We ran GGA-PBEsol on β′-TiNi$_2$Al and found that its density of states within about 0.2 eV of the Fermi level is 0.849 states/eV per atom and its mean Fermi velocity is 2.917 10⁵ m/s.
We ran r²SCAN on Ge1 Mn5 Ni1 Sn1 (space group Amm2) (-1.5% strain applied along the [001] axis) and found that its density of states within about 0.2 eV of the Fermi level is 0.713 states/eV per atom, its spin polarisation near the Fermi level is -32.05 % and its largest spin moment on one atom is 3.233 μB.